Q: What does r2SCAN ΔSCF on r2SCAN+rVV10 geometries give for a C atom (in C3H8Si; bonded to 2 H and Si) of the adsorbed product of the step O-SiMe3* + H → O-SiMe2(CH2)* + H2 (earlier: SiMe3(NMe2) binds at O-H and loses NMe2 as HNMe2) on α-cristobalite SiO2(101) with 4.9 Q³ silanols/nm² (surface coverage 0.61 nm⁻²) (remark: not checked against measurements; the product may have lower forms; less sure, as electrons probably drifted into a level that the hole pulls down; about the mean of a spin-split line)?
A: The binding-energy offset of the C 1s XPS peak from that of C bonded to 3 H and one Si in gas-phase N-(trimethylsilyl)dimethylamine is 0.57 eV and the C 1s final-state shift relative to C bonded to 3 H and Si in gas-phase DMATMS is -0.74 eV.